First-principles data

1. SiC [P6₃mc], Ge on Si's site at the Si core of the basal 30° Shockley partial, 4H polytype, Burgers vector 1/3⟨1-100⟩, line along ⟨11-20⟩, glide plane (0001), core structure: glide set, with its core atoms paired along the line, one defect per 12.3 Å of line: HSE06 on r2SCAN geometries (remark: not checked against measurements) thermodynamically stable defect charge state at the core, midgap Fermi level 0.00 e, equilibrium charge state q in the bulk for E_F = E_VBM + E_g/2 0.00 e
2. AlN [P6₃mc], S on N's site at the perfect basal screw dislocation, Burgers vector 1/3⟨11-20⟩, line along ⟨11-20⟩, core structure: shuffle set, in the middle of a six-membered ring, one defect per 12.4 Å of line: HSE06 on r2SCAN geometries (remark: not checked against measurements) thermodynamically stable defect charge state at the core, midgap Fermi level 1 e, equilibrium charge state q in the bulk for E_F = E_VBM + E_g/2 1 e, +1/-1 charge-state transition energy at the dislocation core, referenced to the bulk valence band edge 4.55 eV
3. one excess In atom in hydrogenated a-SiCN at 21 at.% H, Fermi energy at midgap: DD-PBE0 on r2SCAN geometries (remark: not checked against measurements; the glass is a bond-switching model; the cell was lower at charge 0, which isn't counted; the guest binds to a flaw of the glass in some cells) energetically favored charge state 1 e
4. Ge_i in amorphous Si₂N₂O, Fermi energy at midgap: r2SCAN+rVV10 on r2SCAN geometries (remark: not checked against measurements; a learned potential made the glass; no lower charge was tried; the guest binds to a flaw of the glass in some cells) energetically favored charge state 0.00 e
5. InP [F-43m], Ge on In's site at the P core of the perfect 60° dislocation, Burgers vector 1/2⟨110⟩, line along ⟨110⟩, glide plane (111), core structure: glide set, with a 5/7 ring and a single period, one defect per 16.7 Å of line: HSE06 on r2SCAN geometries (remark: not checked against measurements) ground-state charge of the core-segregated defect, Fermi level 63% of the gap above the valence band edge 1 e, lowest-formation-energy charge state in the bulk crystal, E_F − E_V = 63% of E_g 1 e